DFT results

At the LDA level, TlGaPAs in R3m (remark: without LO-TO splitting) shows a highest-frequency Γ mode without LO–TO splitting of 347 1/cm.
At the PBEsol level, CaPd5 in P6/mmm (remark: without LO-TO splitting) shows a highest-frequency Γ mode without LO–TO splitting of 280 1/cm.
According to MACE-MPA-0 (machine-learned potential), IrAgCu2 in I-4m2 (remark: without LO-TO splitting) has a highest-frequency Γ mode without LO–TO splitting of 200 1/cm.
According to PBEsol, NiRuAl2 in P4/mmm (remark: without LO-TO splitting) has a highest-frequency Γ mode without LO–TO splitting of 386 1/cm.